Computed values

Pb substituting for In (site 1 of 2) in Ag$_{2}$In$_{2}$SiSe$_{6}$ in Cc, monoclinic (1 in every 8 substituted) was studied in BEEF-vdW (remark: doubtful: the moment doesn't fit the electron count, so bands are partly filled on this k-mesh), where its total magnetization of the cell equals 0.889 μ_B and its largest local magnetic moment (spin contribution) equals 0.143 μ_B.
Within r2SCAN+rVV10, PbGeAs$_{4}$Te$_{8}$ in Cm, monoclinic is found to have a formation enthalpy of -0.05 eV atom⁻¹.
Within GFN1-xTB (tight binding), ZrS$_{2}$ (zirconium disulfide) in Fd$\bar{3}$m, cubic is found to have a G$_{Hill}$ of 13.73 GPa, a Young's modulus (Voigt–Reuss–Hill average) of 35.02 GPa, an elastic tensor component C$_{11}$ of 36.28 GPa, an elastic tensor component C$_{12}$ of 20.87 GPa, an elastic tensor component C$_{44}$ of 20.20 GPa and a ν$_{H}$ of 0.276.
HfTa$_{2}$NbN$_{4}$ in P3m1, trigonal was studied in PBEsol, where its density of states N(E) averaged over approximately E$_{F}$ ± 0.2 eV equals 0.192 states/eV per atom, its G$_{Hill}$ equals 205.8 GPa, its Young's modulus (Voigt–Reuss–Hill average) equals 512.2 GPa, its elastic tensor component C$_{11}$ equals 626.8 GPa, its elastic tensor component C$_{12}$ equals 207.0 GPa and its elastic tensor component C$_{13}$ equals 171.0 GPa.
VMoAs4 in Cm was studied in PBEsol, where its density of states N(E) averaged over approximately E$_{F}$ ± 0.2 eV equals 0.542 states/eV per atom, its G$_{Hill}$ equals 93.38 GPa, its Young's modulus (Voigt–Reuss–Hill average) equals 230.5 GPa, its ν$_{H}$ equals 0.234, its longitudinal sound velocity v$_{l}$ (polycrystalline) equals 5.918 km/s and its transverse acoustic velocity v$_{T}$ in polycrystalline form equals 3.486 km/s.
S substituting for Se (site 2 of 3) in Pb4SnSe5 in R-3m (20% S) was studied in HSE06, where its calculated widest DOS gap near the Fermi level E$_{F}$ equals 0.532 eV and its calculated gap between the highest occupied and lowest unoccupied levels equals 0.532 eV.
A (1 1 0)-oriented surface of TaNbMoMn in P4mm, tetragonal (d$_{slab}$ = 8.8 Å) was studied in MS0 (remark: doubtful: the cells may be in different spin or electronic states, so their differences needn't come from the stated change), where its density of states N(E) averaged over approximately E$_{F}$ ± 0.2 eV equals 0.811 states/eV per atom.
A neutral Fe-on-Ge antisite in HfFeGe in P4/nmm, tetragonal (24-atom supercell) was studied in HSE06, where its density of states N(E) averaged over approximately E$_{F}$ ± 0.4 eV equals 0.418 states/eV per atom, its spin polarisation near the Fermi level equals -29.24 %, its total magnetization of the cell equals 21.81 μ_B and its largest local magnetic moment (spin contribution) equals 2.914 μ_B.